First-principles data

An O atom (bonded to 2 In and 1 Ga at 1.87 to 2.14 Å) in amorphous-phase InGaZnO4 (pristine, quenched model 1) was studied in r²SCAN (remark: such values missed their lab check; a learned potential made the glass), where its electric quadrupole coupling constant C_Q of the O-17 nucleus equals 5.92 MHz and its ηQ equals 0.74.